Calculated properties

When a 2D sheet of vanadium(IV) telluride (VTe2) is calculated with PBE, the mean distance to the nearest neighbour is 2.705 Å and the height between the outermost atoms is 3.468 Å.